rVV10 gives C4H5NO4Se (space group P-1) (+0.8% uniaxial strain along [010]) a unit-cell parameter a of 6.555 Å, a unit-cell parameter b of 7.529 Å, a cell parameter along the c axis of 7.541 Å, a D$_{calc}$ of 2.210 g/cm3, a ⟨d$_{NN}$⟩ of 1.253 Å and a d$_{min}$(O–first shell) of 1.248 Å. DFT (r2SCAN) gives Au$_{2}$AgIn$_{2}$Sn (space group R3m, rhombohedral) (ε$_{biax}$ = -2.4% in the (0001) plane) a unit-cell parameter a of 4.494 Å, a cell parameter along the c axis of 23.33 Å, a D$_{calc}$ of 10.38 g/cm3, a ⟨d$_{NN}$⟩ of 2.774 Å, a d$_{min}$(Sn–first shell) of 2.800 Å and a maximum distance from Sn to its first-shell neighbors of 3.379 Å.